Compound	Symmetry	System	Method	Remark	Result
ZrSiO₄	I4₁/amd, #141	Ti_Si defect	r2SCAN	this charge state isn't settled	titanium Bader net charge at a total defect charge of +2 2.21 e; titanium Bader net charge at a total defect charge of 0 2.23 e; titanium Bader net charge at a total defect charge of -1 2.00 e
(101) facet of anatase TiO₂, fluorinated with 10.3 F per nm²	-	top Ti atom (originally bonded to 4 O and 2 F) carrying 1 HCOO (the surface has 1 F fewer), cell area 1.16 nm²	r²SCAN+rVV10	-	atomic charge of Ti from Bader analysis 2.40 e; total net charge on the ligands (Bader) -0.60 e; Δz of the Ti atom (positive outward) 0.01 angstrom; d_min(Ti–surface) 1.94 angstrom; number of remaining Ti–surface bonds 4